compound  symmetry  method  density of states at the Fermi energy [per eV per atom]
Ag$_5$Zn$_2$  C2/c, #15  r2SCAN  0.24
Cu2NiAlS4  C2  r2SCAN  0.40
Ta5Nb4W  P4/mmm  r2SCAN  1.25
Ge$_4$Mn$_4$YZr  P4/mmm, #123  r2SCAN  0.49
LaSSb  P4/nmm, #129  r2SCAN+rVV10  0.089
Mg2NiIrGe2  Ibam  r2SCAN  0.47
Ir$_3$La$_2$PdSb$_4$  P-4m2, #115  r2SCAN  0.60
Ag$_2$CoLa$_8$  C2/m, #12  r2SCAN  0.86